Calculated properties

compound & space group & system & method & volume [Å³/atom] \\
\hline
YPd5Ga & P4/mmm & - & r2SCAN meta-GGA & 17 \\
chalcopyrite magnesium germanium diphosphide & - & -1% biaxial strain in the (100) plane & r²SCAN+D3(BJ)-ATM & 22 \\